Al3GaN4 (Cm), P3m1 order | GGA-PBEsol | total energy with respect to the Pm configuration with 38% unlike-atom pairs: 1.111 meV per atom
Sb4SeTe5 (P1), -0.5% biaxial strain in the (010) plane | LDA | atomic volume: 30.2 Å3/atom